Simulation summary

* free-standing HfO2 slab (parent phase: polar orthorhombic Pca21, orientation: (001), cation layers: 6), polar axis c, at +1.5% biaxial strain, with 1 × (OH⁻ added on the positive face and H⁺ added on the negative face) per 27 Å² cell: HSE06 on r²SCAN+rVV10 geometries (remark: not checked against measurements; sensitive to the arrangement of H; the k-mesh can miss a band edge) electron affinity E_vac − EC (bulk EC, surface with positive bound polarization charge) 1.54 eV, bulk-referenced electron affinity (negative polarization face) 1.18 eV
* free-standing Hf0.5Zr0.5O2 slab (parent phase: polar orthorhombic Pca21, orientation: (111), cation layers: 3), polar axis c, Hf and Zr in alternate planes, with 4 × (O replaced by 2 F) on each face per 45 Å² cell: r²SCAN+rVV10 (remark: not checked against measurements; it may have no barrier to the lower form; only metastable; the k-mesh can miss a band edge) electron affinity E_vac − EC (bulk EC, surface with positive bound polarization charge) 4.62 eV, bulk-referenced electron affinity (negative polarization face) 4.45 eV
* free-standing ZrO2 slab (parent phase: polar orthorhombic Pca21, orientation: (010), cation layers: 6), polar axis c, with 2 NH3 taken up on each face per 27 Å² cell: one-shot HSE06 on r²SCAN+rVV10 orbitals and geometries (remark: not checked against measurements; sensitive to the arrangement of H; the k-mesh can miss a band edge) Eea relative to the bulk conduction-band edge (mean of both sides) 0.47 eV